We ran DFT-r2SCAN on ZrTi2O (Cmmm) and found that its density of electronic states g(E) within roughly 0.4 eV on either side of the Fermi level is 0.645 states/eV per atom. We ran PBE+D3(BJ) on a sheet of Bi2Te2S (R3m) (2 layers) and found that its average distance from each atom to its closest neighbor is 2.972 Å, its distance between the outermost atomic planes is 17.08 Å and its mean interlayer distance is 9.790 Å. When TaNbS2Se2 (P3m1) is calculated with r2SCAN+rVV10 (remark: doubtful), the density of electronic states g(E) within roughly 0.4 eV on either side of the Fermi level is 0.645 states/eV per atom. We ran DFT-PBE on the (1 1 0) surface plane of chalcopyrite CuInSe2 (4.1 Å film) and found that its electron affinity χ is 3.7 eV. When CuInSe2 (I-42d) is measured, the electron affinity is 4.58 eV. We ran DFT-HSE06 on ordered Si0.5Ge0.5 (P3m1) and found that its theoretical largest E_g near the Fermi energy is 0.978 eV and its theoretical HOMO-LUMO energy gap ΔE_HL is 0.978 eV. As measured, Si0.5Ge0.5 (alloy, amorphous) has an optical gap of 1.45 eV (film, hydrogenated a-Si,Ge:H, about 50 at.% Ge, glow discharge, Tauc plot). We ran SevenNet-l3i5 (machine-learned potential) on aluminum incorporated on the silicon sublattice (next to 2 Ge, 3 Si and 5 W) in W3Ge2Si4 (C2/m) (1 in 12) and found that its ΔE_sub is -0.2 eV. When the (11-20) surface of Al2CS (R3m) (6.9 Å film) is calculated with DFT-PBE, the surface energy γ is 1.2 J m-2. We ran DFT-PBEsol on a sheet of Bi2Sb2S3Te3 and found that its ionization energy is 5.4 eV.